Simulation summary

With PET-OMat-S (machine-learned potential), we obtain for NbSi4C5 (P3m1) a wavenumber of the lowest-lying optical phonon at the Brillouin zone centre (negative if imaginary) of 86.15 1/cm.
With SevenNet-l3i5+D3(BJ) (machine-learned potential), we obtain for GaAl2B3N6 (Cm) a wavenumber of the lowest-lying optical phonon at the Brillouin zone centre (negative if imaginary) of 102.7 1/cm.
With DFT (PBE), we obtain for TiAgAl2 (P4/mmm) (at 3 GPa) a wavenumber of the lowest-lying optical phonon at the Brillouin zone centre (negative if imaginary) of 150.3 1/cm.
With WC, we obtain for Pb3SnO (Pm-3m) a wavenumber of the lowest-lying optical phonon at the Brillouin zone centre (negative if imaginary) of 34.42 1/cm.
Calculations on rutile SnO₂ (P4₂/mnm, #136) (+1.6% uniaxial strain along [001], other dimensions held) with MACE-MPA-0 (machine-learned potential) yield a wavenumber of the lowest-lying optical phonon at the Brillouin zone centre (negative if imaginary) of 122.0 1/cm.
Calculations on Ga₄N₃P (P-43m, #215) (on the lattice of Al4N3P) with DFT (r2SCAN) yield a wavenumber of the lowest-lying optical phonon at the Brillouin zone centre (negative if imaginary) of 156.1 1/cm.
With Stillinger-Weber (force field), we obtain for Hg₃SSeTe (P3m1, #156) (on the lattice of Cd3SSeTe) a wavenumber of the lowest-lying optical phonon at the Brillouin zone centre (negative if imaginary) of 35.54 1/cm.
Calculations on Fe4GeSi3 (R3) with DFT (PBEsol) yield a wavenumber of the lowest-lying optical phonon at the Brillouin zone centre (negative if imaginary) of 176.9 1/cm.
With SevenNet-0 (machine-learned potential), we obtain for HgZn4S5 (R3m) a wavenumber of the lowest-lying optical phonon at the Brillouin zone centre (negative if imaginary) of 31.56 1/cm.
With DFT (PBE), we obtain for NaLaHf2O6 (Amm2) a wavenumber of the lowest-lying optical phonon at the Brillouin zone centre (negative if imaginary) of -45.01 1/cm.
Calculations on Al4SbAs3 (P-43m) (+1.5% biaxial strain in the (001) plane, other dimensions held) with GFN1-xTB (tight binding) yield a wavenumber of the lowest-lying optical phonon at the Brillouin zone centre (negative if imaginary) of 31.04 1/cm.
With DFT (PBE), we obtain for rock salt ScN (+3% biaxial strain in the (111) plane) a wavenumber of the lowest-lying optical phonon at the Brillouin zone centre (negative if imaginary) of 223.3 1/cm.
Calculations on Pt₇FeNi₈ (Fmmm, #69) with MACE-MPA-0 (machine-learned potential) yield a wavenumber of the lowest-lying optical phonon at the Brillouin zone centre (negative if imaginary) of 60.53 1/cm.
With DFT (LDA), we obtain for InGaN2 (P3m1) a wavenumber of the lowest-lying optical phonon at the Brillouin zone centre (negative if imaginary) of 106.7 1/cm.
With DFT (PBE), we obtain for SiGe (P-6m2, #187) (-0.8% uniaxial strain along [11-20]) a wavenumber of the lowest-lying optical phonon at the Brillouin zone centre (negative if imaginary) of 51.19 1/cm.
Calculations on Li₂TaNbO₆ (R-3, #148) (-2.4% uniaxial strain along [0001]) with DFT (PBEsol) yield a wavenumber of the lowest-lying optical phonon at the Brillouin zone centre (negative if imaginary) of -94.46 1/cm, a mean clamped-ion dielectric constant of 5.908, a polarization-averaged long-wavelength refractive index of 2.431 and a ne − no of 0.071.
With DFT (PBEsol), we obtain for InGaPSb (Pmm2, #25) (-2.4% biaxial strain in the (001) plane) a wavenumber of the lowest-lying optical phonon at the Brillouin zone centre (negative if imaginary) of 45.10 1/cm.
With DFT (LDA), we obtain for 1T-HfSe2 (P-3m1) (-1.5% biaxial strain in the (0001) plane) a wavenumber of the lowest-lying optical phonon at the Brillouin zone centre (negative if imaginary) of 105.2 1/cm.
With DFT (PBEsol), we obtain for InGaNSb (R3m) a wavenumber of the lowest-lying optical phonon at the Brillouin zone centre (negative if imaginary) of 57.03 1/cm.
With DFT (r2SCAN), we obtain for KCdSb (P4/nmm, #129) (+1.5% uniaxial strain along [110], other dimensions held) (remark: doubtful) a wavenumber of the lowest-lying optical phonon at the Brillouin zone centre (negative if imaginary) of 24.64 1/cm.
With DFT (PBEsol), we obtain for SnGeTe₂ (R-3m, #166) a wavenumber of the lowest-lying optical phonon at the Brillouin zone centre (negative if imaginary) of -45.49 1/cm.
With PBE+D3(BJ), we obtain for Al₄B₄N₄As₃P (P-6m2, #187) (+4.5% biaxial strain in the (0001) plane) (remark: doubtful) a wavenumber of the lowest-lying optical phonon at the Brillouin zone centre (negative if imaginary) of 43.89 1/cm.
Calculations on RuFe2Pt (P4/mmm) with MACE-MPA-0 (machine-learned potential) (remark: not the ground state) yield a wavenumber of the lowest-lying optical phonon at the Brillouin zone centre (negative if imaginary) of 102.8 1/cm.
With PET-OMat-S (machine-learned potential), we obtain for HfSiO4 (Cmmm) (+1.5% uniaxial strain along [001], other dimensions held) a wavenumber of the lowest-lying optical phonon at the Brillouin zone centre (negative if imaginary) of 148.6 1/cm.
Calculations on SnZnTe₂ (P-4m2, #115) with PET-MAD-S 1.6 (machine-learned potential) yield a wavenumber of the lowest-lying optical phonon at the Brillouin zone centre (negative if imaginary) of 30.30 1/cm.
With SevenNet-l3i5 (machine-learned potential), we obtain for TiMoCN (R3m) a wavenumber of the lowest-lying optical phonon at the Brillouin zone centre (negative if imaginary) of 96.08 1/cm.
With DFT (PBEsol), we obtain for GaBNP (P3m1) (at 15 GPa) a wavenumber of the lowest-lying optical phonon at the Brillouin zone centre (negative if imaginary) of 144.2 1/cm.
Calculations on In₂SeS (P-6m2, #187) with SevenNet-0+D3(BJ) (machine-learned potential) yield a wavenumber of the lowest-lying optical phonon at the Brillouin zone centre (negative if imaginary) of 18.45 1/cm.
Calculations on Ta₂NiS₅ (Cmcm, #63) (+0.5% biaxial strain in the (010) plane) with PBE+D3(BJ) (remark: doubtful: the k-mesh, or the interpolation on it, may be too coarse) yield a wavenumber of the lowest-lying optical phonon at the Brillouin zone centre (negative if imaginary) of -83.80 1/cm.
With rigid-ion Morse (force field), we obtain for α-quartz SiO₂ (P3₂21, #154) (+3% uniaxial strain along [1-100]) a wavenumber of the lowest-lying optical phonon at the Brillouin zone centre (negative if imaginary) of 147.3 1/cm.
Calculations on Ga₄SeS₃ (P3m1, #156) (+1.5% biaxial strain in the (0001) plane) with PBE+D3(BJ) yield a wavenumber of the lowest-lying optical phonon at the Brillouin zone centre (negative if imaginary) of 20.35 1/cm.
Calculations on CsLaIrO₄ (I4mm, #107) with SevenNet-l3i5 (machine-learned potential) yield a wavenumber of the lowest-lying optical phonon at the Brillouin zone centre (negative if imaginary) of 41.31 1/cm.